Q: What does DFT-HSE06 give for monoclinic Al₄CoNb₂ (#8) (AFM stacking of FM (110) layers) (remark: doubtful: it includes the strain energy of another functional's geometry)?
A: The total energy with respect to the ferromagnetically initialised solution is -46.82 meV per Co atom.

Task: estimate the RPA@PBEsol result for Co7Al2 (P-3m1) (no spin) (remark: doubtful: it includes the strain energy of another functional's geometry).
Answer: total energy with respect to the ferromagnetically initialised solution 278.9 meV per Co atom

Task: estimate the DFT-r2SCAN result for tetragonal CoHfScZn (#99) (spin-paired calculation) (remark: doubtful: it includes the strain energy of another functional's geometry).
Answer: total energy with respect to the ferromagnetically initialised solution 228.7 meV per Co atom

Task: estimate the DFT-r2SCAN result for rhombohedral B₂CoGaO₆ (#148) (AFM stacking of FM (10-10) layers) (remark: doubtful: it includes the strain energy of another functional's geometry).
Answer: total energy with respect to the ferromagnetically initialised solution 263.2 meV per Co atom

Task: estimate the DFT-PBEsol result for CoB4O7 (Cmcm) (no spin).
Answer: total energy with respect to the ferromagnetically initialised solution 492.3 meV per Co atom

Task: estimate the HISS result for CoZr4N5 (I4/m) (spins alternating (110) planes) (remark: doubtful: it includes the strain energy of another functional's geometry).
Answer: total energy with respect to the ferromagnetically initialised solution 37.62 meV per Co atom

Task: estimate the DFT (LDA) result for rhombohedral Al₅Co₂ (#166) (spin-paired calculation) (remark: doubtful: it includes the strain energy of another functional's geometry).
Answer: total energy with respect to the ferromagnetically initialised solution -1.85 meV per Co atom

Task: estimate the MS-PBEl result for rhombohedral Al₆Co (#166) (AFM stacking of FM (0001) layers) (remark: doubtful: it includes the strain energy of another functional's geometry).
Answer: total energy with respect to the ferromagnetically initialised solution 22.83 meV per Co atom

Task: estimate the DFT (LDA) result for ScCoC (P42/mmc) (no spin) (remark: doubtful: it includes the strain energy of another functional's geometry).
Answer: total energy with respect to the ferromagnetically initialised solution -1.31 meV per Co atom

Task: estimate the HISS result for tetragonal CoHf₂In (#123) (AFM stacking of FM (001) layers) (remark: doubtful: it includes the strain energy of another functional's geometry).
Answer: total energy with respect to the ferromagnetically initialised solution 1.08 meV per Co atom

Q: What does MS-B86bl give for cubic ordered Ta₀.₇₅Nb₀.₂₅Co₂Ga (#221) (AFM stacking of FM (111) layers) (remark: doubtful: it includes the strain energy of another functional's geometry)?
A: The total energy with respect to the ferromagnetically initialised solution is 291.1 meV per Co atom.

Task: estimate the vdW-DF-C09 result for cubic Co₂La (#227) (spin-paired calculation) (remark: doubtful: it includes the strain energy of another functional's geometry).
Answer: total energy with respect to the ferromagnetically initialised solution -0.01 meV per Co atom

Q: What does SCAN give for CdCoF5 (Immm) (spins alternating (001) planes) (remark: doubtful: it includes the strain energy of another functional's geometry)?
A: The total energy with respect to the ferromagnetically initialised solution is -11.29 meV per Co atom.

Q: What does DFT-HSE06 give for CsCl-type CoSi (Pm-3m) (spins alternating (001) planes) (remark: doubtful: it includes the strain energy of another functional's geometry)?
A: The total energy with respect to the ferromagnetically initialised solution is 203.4 meV per Co atom.

Task: estimate the SOGGA11 result for WCoPt2 (I4/mmm) (spins alternating (001) planes) (remark: doubtful: it includes the strain energy of another functional's geometry).
Answer: total energy with respect to the ferromagnetically initialised solution 6.56 meV per Co atom

Task: estimate the MS-PBEl result for tetragonal Co₄SbSc₅ (#123) (spin-paired calculation) (remark: doubtful: it includes the strain energy of another functional's geometry).
Answer: total energy with respect to the ferromagnetically initialised solution 78.04 meV per Co atom